crystal & symmetry & system & theory & calculated bandgap [eV] & experimental value \\
\hline
ordered In$_{0.5}$Al$_{0.25}$Ga$_{0.25}$S & C2, no. 5 & - & DFT-HSE06 & 0.87 & - \\
Li$_2$InNiF$_8$ & Cmmm, no. 65 & under 3 GPa & DFT-HSE06 & 3.33 & - \\
Y3Tl & Pm-3m & +0.75% biaxial strain in the (111) plane & DFT-HSE06 & 0.00 & - \\
zircon-type LuVO4 & I41/amd & +1% uniaxial strain along [110] & DD-PBE0 & 4.94 & unstrained LuVO4 (I41/amd): band gap 3.8 eV (single crystal) \\